Simulation summary

GGA-PBE run on orthorhombic BaVS3 (barium vanadium sulfide) (Cmmm, orthorhombic) finished: maximum atomic magnetic moment μ_max = 0.85 μB, J_s = 0.00 T, absolute DOS spin polarization at E_F = 0.0 %, magnetic energy difference ΔE = E_other − E_FM (lowest-energy other order) = -13 meV per magnetic atom
r2SCAN+rVV10 run on triclinic CuMnO3 (P-1, triclinic) finished: average volume per atom = 9.5 Å3/atom
r2SCAN+U+rVV10 run on Rb2LiMoCl6 (R-3m) finished: average volume per atom = 25.2 Å3/atom
r2SCAN meta-GGA run on monoclinic La2MnMoO6 (P21/c, monoclinic) finished: calculated smallest direct band-gap energy E_g,dir = 0.48 eV